Calculated properties

formula & system & theory & remark & result \\
\hline
amorphous silicon aluminum oxynitride (Al/(Si+Al) = 0.21, N/(N+O) = 0.13) & - & r²SCAN+rVV10 & a learned potential made the glass; the cells have voids & average BEC of Al 2.70 e; average BEC of N -2.01 e; average BEC of O -1.70 e; average BEC of Si 3.21 e \\
amorphous Sn0.67Ga0.27Zn0.06O1.805 & - & r²SCAN with HSE06's shift & a learned potential made the glass & calculated E_Tauc 2.361 eV; real part of the refractive index at 633 nm 2.053 \\
amorphous La2O3 & Co on La's site, mean over sites, Fermi level at the valence band's top, against fcc Co and double hcp La & r2SCAN & the same calculation in HSE06 failed its lab check; a learned potential made the glass & ΔH_f of the defect, charge state +1 5.42 eV; ΔH_f of the defect, charge state 0 5.91 eV; ΔH_f of the defect, charge state -1 7.41 eV; ΔH_f of the defect, charge state -2 10.11 eV \\
amorphous silicon magnesium oxynitride (Mg/(Si+Mg) = 0.41, N/(N+O) = 0.21) & - & r²SCAN+rVV10 & a learned potential made the glass & mass density ρ_m 2.818 g/cc; elastic modulus (E) 119.829 GPa; average number of nearest neighbors per cation 4.335; mean bond length ⟨d⟩ 1.846 Å; formation energy E_f -2.564 eV per atom \\
amorphous Sb20Si16Se64 & - & r²SCAN+rVV10 & a learned potential made the glass; its conductivities tend to be high & minimum thermal conductivity at 300 K (Cahill-Pohl model) 0.26 W/(m K); Cahill–Pohl κ_min(T → ∞) 0.26 W/(m K); compressional wave velocity 2.24 km s⁻¹; transverse speed of sound 1.20 km s⁻¹ \\
amorphous Al0.58Sc0.22Si0.2O1.6 & - & r²SCAN+rVV10 & a learned potential made the glass & mass density ρ_m 3.085 g/cc; elastic modulus (E) 126.592 GPa; average number of nearest neighbors per cation 4.655; mean bond length ⟨d⟩ 1.856 Å; formation energy E_f -3.282 eV per atom \\
amorphous silicon magnesium oxynitride (Mg/(Si+Mg) = 0.09, N/(N+O) = 0.82) & - & r²SCAN+rVV10 & a learned potential made the glass & harmonic heat capacity at 500 K 0.966 J g⁻¹ K⁻¹; harmonic heat capacity at 600 K 1.04 J g⁻¹ K⁻¹ \\
amorphous As30Si24Te26Se20 & - & r²SCAN+rVV10 & a learned potential made the glass; this method failed its lab check; its conductivities tend to be low & κ_AF(100 K) 0.116 W/(m K); κ_AF(150 K) 0.123 W/(m K); κ_AF(200 K) 0.127 W/(m K); κ_AF(250 K) 0.129 W/(m K); κ_AF(400 K) 0.131 W/(m K); κ_AF(500 K) 0.132 W/(m K) \\